Computed values

Crystal; System; Method; Remark; Arrhenius activation energy of molecular desorption (250 °C) [eV]; Log10 of the prefactor of molecular desorption in s⁻¹ (250 °C); Log10 of the rate constant of molecular desorption in s⁻¹ (150 °C); Log10 of the rate constant of molecular desorption in s⁻¹ (250 °C); Log10 of the rate constant of molecular desorption in s⁻¹ (350 °C)
amorphous SiO2 with 4.1 OH per nm²; "HfCl4 adsorbed on a full inhibitor layer of benzotriazole (bound by benzotriazole + OH* → C6H4N3* + H2O; 2.1 per nm²), less one molecule per cell,, 1.45 nm² cell"; transition-state theory on r2SCAN+rVV10; "not checked against measurements; one patch of a glass that a learned potential made; the reference layer relaxed to a lower form; the slab has a lower form; with estimated vibrations"; 1.44; 17.1; 0.0; 3.3; 5.5